VTe2 [C2/m] was studied in DFT-r2SCAN (remark: the magnetic order is undecided), where its highest magnetic moment on any atom equals 1.55 μB, its magnetisation μ_0M equals 0.18 T, its unsigned degree of spin polarisation at E_F equals 55 % and its energy change from FM to the most stable non-FM ordering equals 0.0 meV per magnetic atom.
KCrSe [P4/nmm] was studied in r²SCAN+rVV10, where its highest magnetic moment on any atom equals 3.82 μB, its magnetisation μ_0M equals 0.00 T, its unsigned degree of spin polarisation at E_F equals 0.0 % and its energy change from FM to the most stable non-FM ordering equals -413 meV per magnetic atom.